DFT results

r2SCAN+rVV10 gives CoCp2 adsorbed on Mo(110), with half a layer of O in threefold hollows (2×1) (intact molecule, surface coverage 0.89 nm^-2) a shortest non-bonded adsorbate C to surface Mo distance of 3.18 Å, a largest change in Co-C bond length on adsorption of -0.088 Å and a largest change in d(C–C) from the free to the adsorbed molecule of 0.024 Å.